Calculated properties

r2SCAN run on Hf2FeCu3Al2 [P3m1] finished: shortest Cu–Al bond length = 2.49 angstrom, shortest Fe–Al bond length = 2.50 angstrom, shortest Hf–Cu bond length = 2.68 angstrom, shortest Hf–Fe bond length = 2.69 angstrom